DFT results

crystal & space group & method & elastic shear modulus [GPa] & Young's modulus [GPa] \\
\hline
Tl2SiSe3 & P-1 & r²SCAN+rVV10 & 9 & 24 \\
orthorhombic Li$_2$CdAl & Pmma & r2SCAN & 33 & 79 \\
tetragonal K$_2$MgSnTe$_4$ & I$\bar{4}$2m & r²SCAN+rVV10 & 13 & 33 \\
Fe3Co3Si2 & R3m & r2SCAN & 126 & 322 \\
Y4PdZn & F-43m & r2SCAN & 26 & 69 \\
tetragonal Al$_2$MoO$_6$ & P4$_2$/mnm & r²SCAN+U & 137 & 344 \\
LiHgPO4 & P-421m & r2SCAN & 30 & 80 \\
tetragonal Al$_2$SiTe & I$\bar{4}$2d & r2SCAN & 33 & 83 \\
KCrO2 & P63/mmc & r²SCAN+U & 79 & 196 \\
orthorhombic Cu$_2$TiO$_3$ & Cmc2$_1$ & r2SCAN & 12 & 32 \\
rhombohedral Sr$_4$ZrO$_6$ & R$\bar{3}$c & r2SCAN & 50 & 128 \\
orthorhombic CoBe$_2$ & Cmcm & r2SCAN & 129 & 313 \\